Calculated properties

[DFT-PBEsol] Br3 Cl1 Cu2 K1 Tl1 in P1: direction-averaged optical dielectric constant = 4.254, long-wavelength index of refraction (isotropic average) = 2.062
[AM05] Ge2 N2 O1 in Cmc21: direction-averaged optical dielectric constant = 3.978, long-wavelength index of refraction (isotropic average) = 1.994 [experiment: Ge2 N2 O1 (phase not stated): refractive index = 1.8 (film, GeO2 layer nitrided by long ammonia anneal)]